| Crystal | Space group | System | Method | Remark | Result |
|---|---|---|---|---|---|
| a-MoO₃ surface (4.1 OH nm⁻²) representing the native oxide of molybdenum | - | reaction O-H* + Mo(NtBu)2(NMe2)2 → O-Mo(NtBu)(NHtBu)(NMe2)2* (Mo(NtBu)2(NMe2)2 = bis(tert-butylimido)bis(dimethylamido)molybdenum), 1.46 nm² of surface per supercell | r2SCAN+rVV10 | this method missed its lab check on barriers; a lower path may exist; an electron probably moves on adsorption; one patch of a glass that a learned potential made; the adsorbed molecule is an ion | energy barrier with respect to the adsorbed state 0.30 eV |
| reaction RhO(EtCp)* → RhO* + (EtCp)* on Rh(111) | - | - | harmonic transition-state theory on optB88-vdW//rev-vdW-DF2 | the same calculation in rev-vdW-DF2 missed its lab check on barriers; DFT didn't follow the whole path | base-10 logarithm of the forward reaction rate constant in s⁻¹ at 200 °C 3.1; base-10 logarithm of the forward reaction rate constant in s⁻¹ at 300 °C 4.6; base-10 logarithm of the forward reaction rate constant in s⁻¹ at 400 °C 5.8; log10 of the reverse rate coefficient in s⁻¹ per surface site at 300 °C, for unit coverages of the reacting species 7.1 |
| α-cristobalite SiO2(101) with 4.9 single silanols per nm² | - | etch step (*O)3ZrF + HCl(g) → (*O)2ZrClF···*OH (HCl adding across the Zr-O back bond; Zr in place of the reacting Si atom), 1.63 nm² cell | transition-state theory on rev-vdW-DF2//r2SCAN+rVV10 | r2SCAN+rVV10 missed its lab check on barriers; a lower adsorbed state, with the proton already passed, may exist | log10 k (k in s⁻¹, reaction from the adsorbed state, 25 °C) 8.9; log10 k (k in s⁻¹, reaction from the adsorbed state, 250 °C) 10.2; log10 k (k in s⁻¹, reaction from the adsorbed state, 600 °C) 10.9 |
| nitrogen substituting for oxygen in amorphous indium gallium zinc oxide (In:Ga:Zn = 2:3:1) | - | site: O, original bond lengths: O–Ga 1.87 and 2.04 Å, O–In 2.26 and 2.41 Å | DFT (r2SCAN) | a learned potential made the glass; not checked against measurements, and a related check on crystals missed; one site in one model; may include the glass's own relaxation | (+/-) defect level above the top of the valence band 0.50 eV |
| three-step thermal ALD of MoSi₂ with MoCl₅, SiH₄ and H₂ pulses, in that order, on Si-terminated tetragonal MoSi₂(112) | - | doses: 10 Pa for 2 s then 100 Pa for 10 s then 100 Pa for 10 s, with 5 s purges | a mean-field microkinetic model on r2SCAN+rVV10//rev-vdW-DF2 (worse than guessing on published processes) | this model missed its lab check; some by-products' volatility is assumed; saturation is unsure, as dense layers rebuild the surface; no growth of MoSi2, with solid MoCl3 favoured; that may be false, as this functional puts deposition too far uphill; not yet steady | net GPC (Mo, 100 °C) 0.00 atoms/nm²; net GPC (Si, 100 °C) -0.0071 atoms/nm² |
| wz-AlN with a cation-site Sb concentration of 8.33% | - | zero pressure, one Al₄₄Sb₄N₄₈ SQS | hybrid DFT (HSE06) | this method missed its lab check | computed band gap (counting any defect levels) 1.90 eV |
| gas-phase protolysis Co(tmeda)Cl2 + HCOOH → Co(tmeda)(HCOO)Cl + HCl | - | tmeda: tetramethylethylenediamine | ωB97M-V//ωB97X-D3(BJ) | this method missed its lab check on transition metals' reaction enthalpies | molar reaction enthalpy ΔrH at T = 298 K 28.3 kJ/mol; Gibbs free energy change for the reaction at 100 °C and 1 bar 37.6 kJ/mol; Gibbs free energy change for the reaction at 200 °C and 1 bar 40.2 kJ/mol; Gibbs free energy change for the reaction at 300 °C and 1 bar 42.7 kJ/mol; Gibbs free energy change for the reaction at 400 °C and 1 bar 45.2 kJ/mol |
| one N atom on free-standing pristine hexagonal bilayer SiO2 | - | - | transition-state theory on RPBE-D3(0) on r2SCAN+rVV10 geometries | not checked against measurements; the atom probably desorbs more easily than it passes; rough, by a factor of ten or more; no tunnelling | decadic logarithm of the rate coefficient in s⁻¹ for surmounting the through-sheet barrier from the landing site at 25 °C 3.5; decadic logarithm of the rate coefficient in s⁻¹ for surmounting the through-sheet barrier from the landing site at 400 °C 7.6 |
| 5-layer stack of WSe2 in AbA CaC AcA BaB AbA stacking | - | stacking listed bottom to top, anions in uppercase | DFT-LDA | not checked against measurements | Δz between the facing atomic planes of layers 1 and 2 (bottom layer = 1) 3.083 Å; Δz between the facing atomic planes of layers 2 and 3 (bottom layer = 1) 3.073 Å; Δz between the facing atomic planes of layers 3 and 4 (bottom layer = 1) 3.091 Å; Δz between the facing atomic planes of layers 4 and 5 (bottom layer = 1) 3.066 Å |
| SiH₂I₂ adsorbate on the Co/Si-terminated CoSi(100) facet | - | - | RPBE//rev-vdW-DF2 | the same calculation in rev-vdW-DF2 missed its lab check; an adsorbate has partly split; some starts fell apart, so it may be short-lived | adsorbate binding energy (negative = attractive) -1.22 eV; reaction energy to form it from the gases HI, SiH₄ and H₂ -2.45 eV |
| rocksalt-structured GaN with 25% of its cation sites taken by Zn and 25% by Zr | - | zero pressure, one Ga₂₄Zn₁₂Zr₁₂N₄₈ SQS | HSE06 on r2SCAN+rVV10 geometries | the same calculation in r2SCAN+rVV10 missed its lab check | E − Ewz 414.9 meV per formula unit |
| NbSi2 | P6222 | 0.2 at.% excess Nb | PBEsol + transition-state theory with r2SCAN vibrations | the same calculation in r2SCAN missed its lab check on diffusion in compounds; a lower path may exist | in-plane (basal) diffusion activation energy Q at 300 °C for net transport of entire formula units (not tracer diffusion) 2.11 eV; base-10 logarithm of the in-plane (basal) formula-unit diffusion coefficient for net, non-tracer transport, in cm²/s, at 100 °C -34.1; base-10 logarithm of the in-plane (basal) formula-unit diffusion coefficient for net, non-tracer transport, in cm²/s, at 300 °C -23.9; base-10 logarithm of the in-plane (basal) formula-unit diffusion coefficient for net, non-tracer transport, in cm²/s, at 400 °C -21.2 |
| H_i near the Al₂O₃/GaN(0001) interface | - | a-Al₂O₃/GaN(0001) (Ga face) interface 1, 0.6 Å into the a-Al₂O₃, 1 O bonded at q = +1, 1 Al bonded at q = -1 | TASK | one site in one model; one charge is only metastable; its depth differs with its charge; the same calculation in HSE06 missed its lab check | (+1/0) charge transition level above the VBM of GaN 4.61 eV |
| AlMe3 adsorbed on hydroxylated monoclinic HfO2(-111), with 2.3 terminal OH, 2.3 bridging OH and 2.3 H2O per nm² | - | non-dissociative adsorption, θ = 0.76 nm⁻² | RPBE-D3//r2SCAN+rVV10 | not checked against measurements; a bond of the surface opens | Ead with ½ E(Al2Me6) as the gas-phase reference -0.87 eV |
| rutile GeO₂ | P4₂/mnm | Hf-for-Ge substitution, defect charge q = 0, orientation-averaged | PBEsol (partly with r2SCAN force constants) + T-matrix and Boltzmann transport | the same calculation in r2SCAN missed its lab check | phononic thermal conductivity at 300 K with 1 × 10¹⁷ defects per cubic centimeter 44.9 W/(m·K); κL at 300 K with 1 × 10¹⁸ defects/cm³ 44.7 W/(m·K); phonon thermal conductivity at 300 K and a defect density of 1 × 10¹⁹ cm⁻³ 42.7 W/(m·K); lattice heat conductivity for 1 × 10²⁰ defects per cubic centimetre at 300 K 32.6 W/(m·K); κph (T = 300 K, n_def = 1 × 10²¹ cm⁻³) 15.1 W/(m·K) |
| gaseous Ta(OEt)2 | - | name: diethoxotantalum | ωB97M-V//ωB97X-D3(BJ) | a ground state's spin is unsure | electronic energy difference E(quartet) − E(doublet) 0.35 eV |
| dissociation of adsorbed C₂H₂ into adsorbed CHC and H on Pt(111) | - | - | harmonic transition-state theory on r2SCAN+rVV10//rev-vdW-DF2 | the same calculation in rev-vdW-DF2 missed its lab check on barriers | base-10 logarithm of the forward reaction rate constant in s⁻¹ at 200 °C 1.6; base-10 logarithm of the forward reaction rate constant in s⁻¹ at 300 °C 3.6; base-10 logarithm of the forward reaction rate constant in s⁻¹ at 400 °C 5.1; log10 of the reverse rate coefficient in s⁻¹ per surface site at 300 °C, for unit coverages of the reacting species 6.0; reactive sticking coefficient at 300 °C (log10) 0.0 |
| reaction CN* → C* + N* on Si/Ti-terminated C54-TiSi2(131) (axes a < b < c) | - | - | RPBE//rev-vdW-DF2 | - | forward activation barrier from the adsorbed reactant 1.42 eV |
| polar o-ZrO₂ with 6.25% of the cations replaced by Y and 1.56% of the O sites left vacant as compensation | - | (001) film, 0% biaxial strain, Zr₃₀Y₂O₆₃ SQS cell, single domain, axis 1 = long axis, axis 3 ∥ P (fluorite reference) | DFT (PBEsol) | not checked against measurements | piezoelectric tensor element e33 -1.39 C m⁻²; piezoelectric tensor element e31 -1.14 C m⁻²; piezoelectric tensor element e32 -1.64 C m⁻²; piezoelectric tensor element e15 -0.18 C m⁻²; piezoelectric tensor element e24 0.75 C m⁻² |
| Sb adatom on free-standing monolayer h-BN | - | - | r2SCAN+rVV10 | the conduction band edge is a weakly bound state; such values missed their lab check | (+/0) defect level below the bottom of the conduction band 5.08 eV; (0/-) defect level below the bottom of the conduction band 1.02 eV |
| gas-phase fragmentation of the TaCl₅⁻ anion to TaCl₄⁻ and atomic chlorine | - | - | ωB97M-V//ωB97X-D3(BJ) | not checked against measurements; a ground state's spin is unsure | D(0 K) 4.33 eV |
| gas-phase reaction Al(CH3)ClF → AlF + CH3Cl | - | - | transition-state theory on CCSD(T)//PBE0-D3(BJ) with Lindemann falloff | the same calculation in ωB97M-V missed its lab check on main-group rates; a large T1 diagnostic; a bond opens before this saddle, over an unknown barrier | common logarithm of an upper bound to k in s⁻¹ at 300 °C, N₂ bath gas at 100 Pa -26.4 |
| rutile (TiO₂) | - | Be-for-Ti substitution | DFT (r2SCAN) | - | Q_Bader(Be), q = +2 1.77 e; Q_Bader(Be), q = -2 1.77 e |
| ZB GaAs | - | Ta-for-Ga substitution, charge state 0, 2 unpaired spins, defect concentration 1e20 cm⁻³ | HSE06 (partly with r2SCAN force constants) + T-matrix and Boltzmann transport | the same calculation in r2SCAN missed its lab check; leaves out scattering by the defect's spin or reorientation; from a small supercell, whose images affect the defect strongly | κ_lat at 300 K with the defects modeled as pure mass disorder 28.8 W/(m·K); LTC at 300 K with the defect modelled solely by changes in interatomic force constants 34.8 W/(m·K) |